Calculated properties

trigonal InGa5P3As3 (P3m1) | r2SCAN meta-GGA | lowest zone-center optical phonon frequency (negative if imaginary): 37.24 cm^-1 | Tr(κ_L)/3 at room temperature: 23.52 W m-1 K-1 | 300 K lattice thermal conductivity (LTC) transverse to the c axis: 27.86 W m-1 K-1 | mean phonon thermal conductivity κ_ph at room temperature, excluding phonon-isotope scattering: 24.04 W m-1 K-1
trigonal LaCu2InO4 (P-3m1), -3% biaxial strain parallel to (0001) | r2SCAN meta-GGA | lowest zone-center optical phonon frequency (negative if imaginary): 31.30 cm^-1
RuAl2 (Fddd), at 3 GPa | PET-MAD-S 1.6 (machine-learned potential) | lowest zone-center optical phonon frequency (negative if imaginary): 131.7 cm^-1
orthorhombic VIr (Pmma), in the CrIr lattice | GGA-PBEsol | lowest zone-center optical phonon frequency (negative if imaginary): 93.50 cm^-1
CaZrPbO5 (P-1) | GGA-PBEsol | lowest zone-center optical phonon frequency (negative if imaginary): 62.43 cm^-1 | average high-frequency dielectric constant: 5.366 | static refractive index n(0) averaged over directions: 2.317
V5Ni (Cmmm), at 6 GPa | MEAM (force field) | lowest zone-center optical phonon frequency (negative if imaginary): 124.2 cm^-1
cubic YPd7 (Fm-3m) | GGA-PBEsol | lowest zone-center optical phonon frequency (negative if imaginary): 95.86 cm^-1 | total EPC strength λ: 0.193 | electron MFP at room temperature: 11.76 nm
cubic MgZrIrCo (F-43m), +1.5% biaxial strain parallel to (110) | GGA-PBEsol | lowest zone-center optical phonon frequency (negative if imaginary): 159.2 cm^-1
orthorhombic Nb4Pt (Fmmm), in the Nb4Ni lattice | GGA-PBEsol | lowest zone-center optical phonon frequency (negative if imaginary): 49.58 cm^-1
tetragonal Mn3Ga | GGA-PBEsol | lowest zone-center optical phonon frequency (negative if imaginary): 164.8 cm^-1
tetragonal aluminum monoxycarbide (I-42d) | GGA-PBEsol | lowest zone-center optical phonon frequency (negative if imaginary): 265.3 cm^-1 | average high-frequency dielectric constant: 5.718 | Tr(κ_L)/3 at room temperature: 44.29 W m-1 K-1 | 300 K lattice thermal conductivity (LTC) transverse to the c axis: 41.95 W m-1 K-1 | lattice contribution to the c-axis thermal conductivity at room temperature: 48.96 W m-1 K-1 | mean phonon thermal conductivity κ_ph at room temperature, excluding phonon-isotope scattering: 44.36 W m-1 K-1
rock salt silver(I) chloride (Fm-3m), under uniaxial strain of -1.6% in the [111] direction | GGA-PBEsol | lowest zone-center optical phonon frequency (negative if imaginary): 111.6 cm^-1 | average high-frequency dielectric constant: 5.530 | static refractive index n(0) averaged over directions: 2.352 | double refraction (n_e − n_o): -0.019 [experimental value: unstrained AgCl (Fm-3m): electronic permittivity 3.92 (298 K), refractive index 2.0965 (at 500 nm, 297.05 K)]